PBEsol on HSE06 geometries predicts that a gallium monovacancy (V$_{\mathrm{Ga}}$) in wurtzite GaN (space group P6$_{3}$mc) (charge 0, spin 3/2, about C3v symmetry, nucleus: Ga with 4 N at 1.95 to 1.96 Å, 3.56 Å from the atom with the most spin, mean of 3 alike) has a C$_{Q}$(⁶⁹Ga) of 2.05 MHz and an integrated spin magnetization in the atom's Voronoi volume of -0.001 electrons.